DFT results

When a shorted metal-ferroelectric-metal structure of Pca2_1 Hf0.5Zr0.5O2(001) with Ta-terminated TaN(111) as top and bottom electrodes (8 cation planes thick, ordered alloy, rock-salt TaN strained to fit the film, abrupt single-domain model, polarization counted from cubic fluorite, with 1 O removed for each outermost cation at its top interface, polarized away from the top interface) is calculated with LDA on r2SCAN+rVV10 geometries (remark: not checked against measurements; an electrode reconstructed in the reference capacitor), the Φn(top interface) − Φn(stoichiometric top interface) is 0.42 eV.
We ran TASK on r2SCAN+rVV10 geometries on a shorted capacitor of polar (Pca21) Hf0.5Zr0.5O2 (001) between N-ended TiN(111) electrodes (8 cation planes thick, ordered alloy, rock-salt TiN strained to fit the film, abrupt single-domain model, polarization counted from cubic fluorite, with 1/2 H added for each outermost cation at its top interface, polarized toward the top interface) (remark: not checked against measurements; an electrode reconstructed; an electrode reconstructed in the reference capacitor) and found that its Φn(top interface) − Φn(stoichiometric top interface) is -0.38 eV.
When (111)-oriented polar orthorhombic Hf0.5Zr0.5O2 (space group Pca2_1) between short-circuited (0001)-oriented ruthenium electrodes (6 cation planes thick, ordered alloy, hcp Ru strained to fit the film, abrupt single-domain model, polarization counted from cubic fluorite, with Mo in place of all the outermost cations and 1 O added for each outermost cation at its top interface, polarized toward the top interface) is calculated with RPBE on r2SCAN+rVV10 geometries (remark: not checked against measurements; rough, as the potential in the film isn't linear; the film became distorted at an interface), the Φn(top interface) − Φn(stoichiometric top interface) is 0.29 eV.
We ran RPBE on r2SCAN+rVV10 geometries on a shorted capacitor of polar (Pca21) HfO2 (111) between Ru(0001) electrodes (6 cation planes thick, hcp Ru strained to fit the film, abrupt single-domain model, polarization counted from cubic fluorite, with 1/2 N added for each outermost cation at its top interface, polarized toward the top interface) (remark: not checked against measurements) and found that its Φn(top interface) − Φn(stoichiometric top interface) is 0.19 eV.
When a parallel-plate capacitor of wurtzite-type Al0.67Sc0.33N(0001) with both Mo(110) plates grounded (8 cation planes thick, ordered alloy with zigzag chains of the rarer cation, bcc Mo strained to fit the film, single domain, with Ga in place of all the outermost cations at its top interface, polarized away from the top interface) is calculated with RPBE on r2SCAN+rVV10 geometries (remark: not checked against measurements; an interface reacted), the Φn(top interface) − Φn(stoichiometric top interface) is -0.38 eV.